First-principles data

Compound	Symmetry	System	Theory	Remark	Result
gaseous Mg(OEt)	-	name: ethoxomagnesium	binary-encounter-Bethe (BEB) theory on Hartree-Fock orbitals with an ωB97M-V threshold	not checked against measurements	total electron-impact ionization cross section at 50 eV 9.90 Å²; total electron-impact ionization cross section at 70 eV 10.2 Å²; total electron-impact ionization cross section at 100 eV 9.79 Å²; total electron-impact ionization cross section at 200 eV 7.64 Å²; total electron-impact ionization cross section at 500 eV 4.44 Å²; total electron-impact ionization cross section at 1000 eV 2.68 Å²
bare (0001)-oriented α-Al₂O₃ substrate	-	reaction HfCl3* → HfCl2* + Cl* (further dissociation; following HfCl4 → HfCl3* + Cl*; the grafted Hf is bonded to three O of the surface), surface supercell of 1.37 nm²	transition-state theory on RPBE//r²SCAN+rVV10	not checked against measurements; a lower path may exist	log10 of the rate constant in s⁻¹ from the start of the path at 100 °C -11.4; log10 of the rate constant in s⁻¹ from the start of the path at 200 °C -6.3; log10 of the rate constant in s⁻¹ from the start of the path at 300 °C -3.0; log10 of the rate constant in s⁻¹ from the start of the path at 400 °C -0.6
tetragonal pentatungsten trisilicide	-	-	r²SCAN+rVV10//rev-vdW-DF2	not checked against measurements	ΔGf(200 °C), harmonic approximation -0.176 eV atom⁻¹; ΔGf(300 °C), harmonic approximation -0.178 eV atom⁻¹; ΔGf(400 °C), harmonic approximation -0.181 eV atom⁻¹
Ir	Fm-3m	P trapped at a vacancy, P next to 12 Ir	r2SCAN	not checked against measurements; the small cell strains the interstitial, raising its energy	Eb of interstitial P to the vacancy (no ZPE, Eb > 0 for attraction) 3.65 eV; interstitial P–vacancy binding energy including zero-point energy (positive = attractive) 3.72 eV
TiN	Fm-3m	under a constant hydrostatic pressure of 8 GPa, in tension along [100], other stresses relaxed, stress and strain counted from the hydrostatic state	r2SCAN	-	strain enthalpy at 1% tensile strain 1.9 meV per atom; strain enthalpy at 2.5% tensile strain 10.9 meV per atom; strain enthalpy at 5% tensile strain 39.0 meV per atom; strain enthalpy at 7.5% tensile strain 79.6 meV per atom
surface step CCCCC(ads) → CCCC(ads) + C(ads) on C54-phase TiSi₂(111) with Si termination	-	-	rev-vdW-DF2	this method missed its lab check; the surface itself rearranges; the barrier may be too low, as DFT didn't follow the whole path	activation energy (Ea) relative to the adsorbed reactant state 1.40 eV
Mo(C₅H₅)(CO)₃H crystal	-	molecular crystal, space group P21/c, Z = 4 in the primitive cell	rev-vdW-DF2	-	calculated density 1.919 g/cm^3; length of the crystallographic unique axis 7.583 Å; lowest zone-center optical phonon frequency 17 cm-1
iron (Fe)	Im3̄m	brittle cleavage along a (110) sheet of Sn solutes occupying Fe lattice sites, 4.55 Sn atoms/nm² (1 per 4 primitive surface cells), charge-neutral supercell, cleaved between atomic layers 1.97 Å apart	RPBE on rescaled PBEsol geometries	not checked against measurements	Griffith work of fracture after relaxation (both fracture surfaces together) 2.94 J m⁻²
gas-phase dissociative electron attachment e⁻ + SnMe2Br2 → SnMeBr2⁻ + CH3	-	-	CCSD(T)//ωB97X-D3(BJ)	not checked against measurements	thermodynamic threshold (T = 0 K) -0.34 eV
bare Cu(111)	-	reaction Hf(NMe2)4 → C8H23HfN4* + H* (by C-H scission; Hf(NMe2)4 = tetrakis(dimethylamido)hafnium) at a full inhibitor layer of ethanethiol (bound by EtSH → C2H5S* + ½ H2; 6.1 per nm²), less one molecule per cell,, 1.48 nm² cell, gas at 10 Pa	transition-state theory on optB88-vdW//r²SCAN+rVV10	not checked against measurements; a product has no bond to the surface, and might desorb; an unconfirmed saddle; assumes that the H is carried off; with estimated vibrations	log10 of the net turnover frequency in s⁻¹ at 150 °C, neglecting competing reactions -11.3; log10 of the net turnover frequency in s⁻¹ at 250 °C, neglecting competing reactions -10.2; log10 of the net turnover frequency in s⁻¹ at 350 °C, neglecting competing reactions -9.4
zircon (ZrSiO₄)	-	Ir replacing Zr (Ir_Zr), under the most favourable growth conditions for the dopant, Δμ_Ir = -0.66 eV and Δμ_Zr = -9.29 eV relative to the elemental phases	r²SCAN with HSE06 band edges	not checked against measurements	ΔHf (EF = E_VBM + Eg/2) 3.42 eV
wurtzite beryllium oxide	P6₃mc	vacancy on the Be sublattice (V_Be), global-minimum configuration found for each charge state	DD-r²SCAN	not checked against measurements	trace of the relaxation volume tensor for q = -2, EF at the VBM 5.2 Å^3; relaxation volume (charge state -2, electron reservoir at the CBM) -11.1 Å^3; sensitivity of the defect formation energy to biaxial tensile strain in the (001) plane, charge state -2, electron chemical potential at the VBM -253 meV/%; linear coefficient of E_f(ε) for uniaxial stress in the [100] direction, ε > 0 in tension, charge state -2, εF at the VBM -95 meV/%
layered hexagonal (held flat) AlN with Yb on 16.7% of the cation sites	-	stress-free, one quasi-random Al40Yb8N48 cell	r2SCAN	not checked against measurements	lattice constant a 3.391 Å; c-axis lattice parameter 4.338 Å
gaseous SiF(NMe2)2	-	name: bis(dimethylamido)fluorosilicon	ωB97M-V//ωB97X-D3(BJ)	not checked against measurements	VIE 7.22 eV; adiabatic ionisation potential (AIP) 5.74 eV; vertical EA 0.55 eV; AEA 1.43 eV; vertical detachment energy of the anion 2.04 eV
gaseous GeCl3(OH)	-	-	PBE0-D3(BJ)	-	minimum Ge-Cl distance from the central atom to a ligand 2.105 Å; d_max(Ge-Cl), center to ligand 2.121 Å; d(Ge-O), centre to ligand 1.742 Å; q(Ge) of the central atom, IAO 1.21 e; QTAIM charge on the central Ge 2.13 e
aqueous reaction of the HF₂⁻ anion with Zn(OH)(H₂O)₂-OIn(OH)₂(H₂O) (a model cluster for oxides of In, Ga, Zn or Sn, including IGZO and ITO) that breaks the Zn-O bond	-	microsolvated by 3 extra waters, 1 mol/L etchant, metal binds the entering ligand first	PBE0-D3(BJ)/SMD//B3LYP-D4	this method missed its lab check; includes the metal's uptake of water; the metal may hold too few waters; forms with a further bridge, which can be much lower, were left out	ΔGRC relative to isolated reactants (T = 25 °C) -17.7 kJ mol⁻¹; ΔG‡(TS1) vs. separated reactants (Zn–F formation, 25 °C) 9.4 kJ mol⁻¹; free energy of intermediate 1 (bond not yet cleaved, new ligand other than water bound to the metal) at 25 °C with respect to the separated reactants -34.4 kJ mol⁻¹; free energy of the second transition state (formation of the Zn–F bond) relative to the isolated reactants at 25 °C -13.3 kJ mol⁻¹; Gibbs free energy of the second intermediate (bond intact, new non-water ligand on the metal) relative to the separated reactants at 25 °C -26.6 kJ mol⁻¹; ΔG(TS3, Zn–O cleavage) vs. separated reactants at 25 °C 5.7 kJ mol⁻¹
an isolated pair of neutral C and Zn atoms	-	lowest electronic state found, classical scattering by the repulsive part of the potential, by centre-of-mass energy	scalar-relativistic Hartree-Fock	not checked against measurements	elastic momentum-transfer cross section Qm at 100 eV 2.06 Å²; elastic momentum-transfer cross section Qm at 300 eV 1.12 Å²; elastic momentum-transfer cross section Qm at 1000 eV 0.534 Å²; elastic momentum-transfer cross section Qm at 3000 eV 0.220 Å²
Lu₃Ru₂Ge₃	Cmcm	r²SCAN geometry, a < b < c setting	LAK + Boltzmann transport with a constant mean free path	the same calculation in r2SCAN missed its lab check; so anisotropic that a polycrystal's value can lie far from the mean	ordinary Hall coefficient for B ∥ a and ωcτ ≪ 1 at 295 K (RH < 0 for electrons) 3.50 ×10⁻¹⁰ m³/C; ordinary Hall effect (OHE) coefficient in a weak b-axis magnetic field at 295 K (negative for electrons) 7.01 ×10⁻¹⁰ m³/C; low-field ordinary RH (295 K, H ∥ c) 8.55 ×10⁻¹⁰ m³/C; ordinary RH at 295 K (low-field limit, directional average, negative if electron-like) 6.35 ×10⁻¹⁰ m³/C
gaseous MoCl4(OtBu)⁻	-	triplet, anion of: (tert-butoxo)tetrachloromolybdenum	PBE0-D3(BJ)//ωB97X-D3(BJ)	the singlet is spin-contaminated, so the true gap is probably about twice this	electronic energy difference (singlet minus triplet) 0.34 eV
polar orthorhombic (Pca21) Hf0.5Zr0.5O2 with Y on 18.8% of the cation sites and compensating vacancies on 4.69% of the O sites	-	stress-free, one quasi-random Hf13Zr13Y6O61 cell, single domain, axis 1 the long one and 3 along the polarization as counted from fluorite	LDA	not checked against measurements; the polar phase is strongly distorted; a more distorted form of the stress-free polar phase is lower	second-order elastic constant C44 68 GPa; second-order elastic constant C55 65 GPa; second-order elastic constant C66 87 GPa
reaction cyclo[C(CHC)CCHCHCH]* → cyclo[CCCHCHCH]* + CHC* on Al-terminated RuAl(100)	-	-	rev-vdW-DF2	not checked against measurements	reaction energy with each species adsorbed separately 0.14 eV
AsH₃ adsorbed on the bare (0001) facet of Ru	-	molecularly adsorbed at 0.99 per nm²	r²SCAN+rVV10	at best metastable, as a reacted form is lower in r2SCAN+rVV10	sum of the net atomic Bader charges over the adsorbate 0.17 e; change in work function on adsorption (ΔΦ) -0.65 eV
trimolybdenum silicide (Mo₃Si)	Pm3̄n	off-center F_Si	r2SCAN	-	ΔV_rel, 216-site supercell 1.3 Å^3; minimum interatomic distance between the defect atom and Mo 2.16 Å; off-centre displacement of the F defect atom from its site 0.85 Å; Bader charge of the F defect atom -0.78 e
AlN (wurtzite), Mg content 25% and Ta content 12.5% of cation sites	-	(0001) layer biaxially strained by +3%, one Al₃₀Mg₁₂Ta₆N₄₈ quasirandom cell, no configurational averaging	r²SCAN+rVV10	this method missed its lab check; functionals disagree widely	thickness coupling coefficient kt² 42.1 %